Calculated properties

At the PBE level, C substituting for N (C_{N}) in rock-salt hafnium nitride in Fm-3m (substituted fraction x = 1/27) shows a lattice parameter a of 4.539 Å, a mean dopant–neighbour distance over the 6 closest atoms of 2.250 Å and a ΔV_atom/V_atom of 0.312 %.

At the HSE03 level, a 2D form of orthorhombic ordered SnS1.5Se0.5 in Pmc21 (2-layer) shows a calculated direct gap Eg,dir of 1.497 eV.

According to RPBE, the (10-10) face of hexagonal Zn3SSe2 in P63mc (10.3-Å-thick slab) has an electron affinity χ of 3.92 eV.

At the PET-MAD-S 1.6 (machine-learned potential) level, orthorhombic ordered In0.75Al0.25P0.75Sb0.25 in Aem2 shows a modulus of rigidity (Hill average) of 29.96 GPa, a Hill-averaged Young's modulus of 77.24 GPa and a maximum zone-centre vibrational frequency of the computational cell of 409.2 cm⁻¹.

According to r2SCAN, the (100) face of orthorhombic Ru2Si in Pnma (7.9-Å-thick slab) has a nearest-neighbor distance averaged over all atoms of 2.438 Å, a z_max − z_min of the slab's atomic positions of 6.942 Å and a shortest interatomic distance of 2.353 Å.

At the PET-OMAD-S (machine-learned potential) level, a neutral S vacancy (site 2 of 3) in a sheet of PdNb2S6 (27-atom cell, from the pure elements) shows a defect formation energy of 2.06 eV.

At the PBEsol level, rhombohedral YInAlGaO6 in R3 shows a calculated VBM–CBM gap of 2.96 eV.

According to PBEsol, the (110) surface of L10 FeNi in P4/mmm (8.7 Å film) has a DOS within ~0.2 eV of EF of 0.855 states/eV per atom, a degree of spin polarisation around EF of -61.02 % and a largest local magnetic moment (spin contribution) of 2.922 Bohr magnetons.

At the PBE level, S substituting for As (site 2 of 2) in Ga7As4Sb3 in R3 (1 in 8) shows a calculated E_LUMO − E_HOMO of 0.000 eV.

At the PBE level, the (11-20) face of hexagonal cobalt(II) telluride in P63/mmc (7.9-Å-thick slab) shows a DOS within ~0.4 eV of EF of 0.961 states/eV per atom.

According to SevenNet-0 (machine-learned potential), P substituting for O in alpha-LiAlO2 in R-3m (under -0.75% of biaxial strain in the (0001) plane ({111} on the underlying cubic axes), 1 in 14) has a substitution energy of 8.89 eV.

At the PBEsol level, Al substituting for In (Al_{In}) in Zr2InC MAX phase (substituted fraction x = 1/8) shows a lattice parameter a of 3.326 Å, a cell parameter along the c axis of 14.88 Å, a mean dopant–neighbour distance over the 12 closest atoms of 3.222 Å and a ΔV_atom/V_atom of -0.601 %.